Simulation summary

1. cubic TiW (Pm3̄m, no. 221): PET-OMat-S (machine-learned potential) ΔE (vs. P4/mmm phase) -53.50 meV atom⁻¹
2. cubic Ba₂O₆TiZr (Fm3̄m, no. 225): PBE+U (remark: doubtful: it includes the strain energy of another functional's geometry) ΔE (vs. P4/mmm phase) -10.84 meV atom⁻¹
3. CdHgSe2 (R3m): DFT (PBEsol) ΔE (vs. P4/mmm phase) -95.56 meV atom⁻¹
4. NaBiTi2O6 (R3): MACE-MPA-0 (machine-learned potential) ΔE (vs. P4/mmm phase) -54.29 meV atom⁻¹